DFT results

- rutile tin(IV) oxide (space group P4$_{2}$/mnm, #136), Mn incorporated on the Sn sublattice (Mn$_\text{Sn}$), charge +1, spin 2, about C2v symmetry, nucleus: Sn with 6 O at 2.05 to 2.11 Å, 3.59 Å from the atom with the most spin, mean of 2 alike: HSE06 (remark: the isotropic part lacks core polarization) principal ¹¹⁹Sn hyperfine value (smallest in size) -14.8 MHz, principal ¹¹⁹Sn hyperfine value (middle in size) -14.8 MHz, principal ¹¹⁹Sn hyperfine value (largest in size) -17.7 MHz